Simulation summary

crystal & system & theory & remark & ²⁷Al isotropic hyperfine coupling constant [MHz] & axial part b of the aluminum-27 hyperfine interaction (A∥ = A_iso + 2b) [MHz] \\
\hline
AlN & pair made of O substituting for N and C substituting for N (ON–CN), charge -1, spin 1/2, about Cs symmetry, nucleus: Al with 4 N at 1.87 to 1.90 Å, 3.13 Å from the atom with the most spin, mean of 2 alike & HSE06 hybrid DFT & this charge is never the stable one; the isotropic part lacks core polarization & 28.8 & 1.23 \\
α-Al2O3 & Mo substituting for Al (MoAl), charge 0, spin 3/2, about C3 symmetry, nucleus: Al with 6 O at 1.82 to 1.99 Å, 3.27 Å from the atom with the most spin, mean of 3 alike & HSE06 hybrid DFT & the isotropic part lacks core polarization & 5.27 & 0.67 \\